Calculated properties

formula & space group & theory & remark & K/G & longitudinal sound velocity [km/s] & v_t [km/s] & Debye velocity [km/s] & Debye temperature θ_D [K] & minimum phonon thermal conductivity [W/(m·K)] \\
\hline
ordered In0.25Ga0.75Se & P63mc, hexagonal & r2SCAN+rVV10 & - & 1.66 & 3.27 & 1.89 & 2.10 & 212 & 0.45 \\
clinopyroxene MnCaSi2O6 & - & r2SCAN+U & - & 1.85 & 7.21 & 4.04 & 4.50 & 592 & 1.7 \\
MnAg2GeSe4 & Pmn21, orthorhombic & r2SCAN+rVV10 & - & 4.04 & 3.51 & 1.51 & 1.71 & 174 & 0.43 \\
Rb2Se3 & Cmc21, orthorhombic & r2SCAN+rVV10 & - & 1.75 & 2.75 & 1.56 & 1.74 & 161 & 0.32 \\
Bi4Ag3ScBa2 & P-4m2, tetragonal & r2SCAN+rVV10 & metallic, and in good metals electrons carry most of the heat & 2.59 & 2.99 & 1.51 & 1.69 & 163 & 0.35 \\
CaFe3O13P3 & P21/m, monoclinic & r2SCAN+U & - & 2.10 & 6.90 & 3.73 & 4.16 & 541 & 1.5 \\
Mn2KO4 & P-1, triclinic & r2SCAN+U & - & 1.86 & 6.22 & 3.48 & 3.88 & 485 & 1.3 \\
Ti3Ge & I-4, tetragonal & r²SCAN & metallic, and in good metals electrons carry most of the heat & 1.98 & 6.29 & 3.46 & 3.85 & 448 & 1.1 \\
Zr2GeSiS2 & P-4m2, tetragonal & r²SCAN & metallic, and in good metals electrons carry most of the heat & 1.45 & 6.75 & 4.04 & 4.48 & 514 & 1.2 \\
InZnPtSc & F-43m, cubic & r²SCAN & metallic, and in good metals electrons carry most of the heat & 4.42 & 3.99 & 1.66 & 1.88 & 215 & 0.60 \\
Mg6Y5Ca & Immm, orthorhombic & r²SCAN & metallic, and in good metals electrons carry most of the heat & 1.64 & 4.91 & 2.85 & 3.16 & 309 & 0.64 \\
BiGa2Sr & P21/m, monoclinic & r2SCAN+rVV10 & metallic, and in good metals electrons carry most of the heat & 2.30 & 3.03 & 1.59 & 1.78 & 178 & 0.39 \\
MnLu2Se4 & Fd-3m, cubic & r2SCAN+rVV10 & - & 2.81 & 3.76 & 1.85 & 2.07 & 208 & 0.47 \\
ScHTe & P-6m2, hexagonal & r²SCAN & - & 1.41 & 5.21 & 3.15 & 3.48 & 405 & 0.98 \\
Ga2AuCuSe4 & I-42m, tetragonal & r²SCAN & - & 3.16 & 3.84 & 1.81 & 2.04 & 213 & 0.51 \\
ScZrGe2 & Amm2 & r²SCAN & metallic, and in good metals electrons carry most of the heat & 1.67 & 5.74 & 3.31 & 3.67 & 411 & 0.97 \\
Ga3Pt4Y2Ge & P-4m2, tetragonal & r²SCAN & metallic, and in good metals electrons carry most of the heat & 3.34 & 4.27 & 1.97 & 2.22 & 252 & 0.66 \\
PtMoZr4 & F-43m, cubic & r²SCAN & metallic, and in good metals electrons carry most of the heat & 3.44 & 4.64 & 2.12 & 2.39 & 257 & 0.64 \\
CaC2 & Immm & r²SCAN & - & 3.17 & 6.38 & 3.01 & 3.38 & 397 & 1.1 \\
Mn(H2PO4)2·2H2O & P21/c, monoclinic & r2SCAN+U+rVV10 & - & 2.06 & 5.69 & 3.09 & 3.44 & 491 & 1.5 \\
AlZn2IrLa & Imm2, orthorhombic & r²SCAN & metallic, and in good metals electrons carry most of the heat & 3.48 & 3.92 & 1.79 & 2.02 & 224 & 0.58 \\
AgCrF6 & P-1 & r2SCAN+U+rVV10 & - & 2.17 & 3.78 & 2.02 & 2.25 & 290 & 0.81 \\
Hf3Ni3As4 & I-43d & r²SCAN & - & 2.08 & 4.91 & 2.66 & 2.97 & 352 & 0.90 \\
AlGaSbAs & R3m, rhombohedral & r2SCAN+rVV10 & - & 1.69 & 4.87 & 2.80 & 3.11 & 313 & 0.67 \\
Na3Y(CO3)3 & Ama2 & r²SCAN & - & 2.12 & 6.23 & 3.35 & 3.74 & 490 & 1.4 \\
AlFeV & I4mm, tetragonal & r²SCAN & metallic, and in good metals electrons carry most of the heat & 1.38 & 6.52 & 3.96 & 4.37 & 556 & 1.5 \\
Sr3ScNb2O9 & P-3m1 & r²SCAN & metallic, and in good metals electrons carry most of the heat & 1.83 & 7.48 & 4.21 & 4.68 & 590 & 1.6 \\
SnPdPr & Pnma, orthorhombic & r²SCAN & metallic, and in good metals electrons carry most of the heat & 2.42 & 4.01 & 2.07 & 2.31 & 239 & 0.55 \\
Zn2Au2Ba3 & Immm, orthorhombic & r²SCAN & metallic, and in good metals electrons carry most of the heat & 3.44 & 2.44 & 1.12 & 1.26 & 118 & 0.26 \\
Au4YCa3 & Im-3m, cubic & r²SCAN & metallic, and in good metals electrons carry most of the heat & 2.70 & 3.34 & 1.66 & 1.87 & 195 & 0.46 \\
SrCo(AsO4)(OH) & P212121 & r2SCAN+U & - & 1.98 & 5.61 & 3.08 & 3.43 & 449 & 1.3 \\
ScY3Ca4Se8 & R-3m, rhombohedral & r²SCAN & metallic, and in good metals electrons carry most of the heat & 1.54 & 5.13 & 3.02 & 3.35 & 344 & 0.74 \\